Simulation summary

| Crystal | Space group | Functional | Smallest vertical energy difference, up to 5 eV, between the electron band and the next band near the conduction band edge in HSE06 [eV] |
|---|---|---|---|
| HgB₂Se₂ | R3̄m | HSE06 | 1.39 |